Computed values

With r²SCAN, we obtain for VIr3 [Pm-3m] a density of states within about 0.2 eV of the Fermi energy of 0.482 states/eV per atom, a mean carrier speed at the Fermi energy of 5.188 10⁵ m/s, a Hill shear modulus of 230.5 GPa, a Hill Young's modulus E_H of 567.1 GPa, an elastic constant C11 of 577.5 GPa and an elastic constant C12 of 236.5 GPa. With TM, we obtain for tetragonal ZrNbBi intermetallic [I4/mmm, No. 139] a density of states within about 0.2 eV of the Fermi energy of 0.568 states/eV per atom. Calculations on monoclinic Mg2SiGe2 [Cm, No. 8] with BLYP yield a density of states within about 0.2 eV of the Fermi energy of 0.258 states/eV per atom. Calculations on rhombohedral Zr2VGa3 intermetallic [R-3m, No. 166] with WC yield a density of states within about 0.2 eV of the Fermi energy of 0.863 states/eV per atom, a spin polarization near the Fermi level of -4.30 % and a highest spin magnetic moment among all atomic sites of 0.374 μB. With mBEEF, we obtain for trigonal hafnium titanium molybdenum nitride (HfTi2MoN4) [P3m1, No. 156] a density of states within about 0.2 eV of the Fermi energy of 0.535 states/eV per atom. With HSEsol, we obtain for hexagonal tungsten nitride (W3N) [P6_322, No. 182] a density of states within about 0.2 eV of the Fermi energy of 0.392 states/eV per atom. Calculations on hexagonal magnesium yttrium rhodium silicide (Mg3Y3RhSi2) [P-62m, No. 189] with SCAN yield a density of states within about 0.2 eV of the Fermi energy of 0.470 states/eV per atom. With r2SCAN+rVV10, we obtain for MgSrF2 [R-3m] a density of states within about 0.2 eV of the Fermi energy of 0.273 states/eV per atom and a mean carrier speed at the Fermi energy of 5.516 10⁵ m/s.